* Ta2NbAsP2 (Amm2), -3% uniaxial strain along [001]: DFT-HSE06 minimum optical phonon frequency ω_min at the Γ point (imaginary modes negative) 144.1 cm^-1
* Pd3AgCu2 (P-3m1): MS0 (remark: doubtful: it includes the strain energy of another functional's geometry) formation energy -0.06 eV atom⁻¹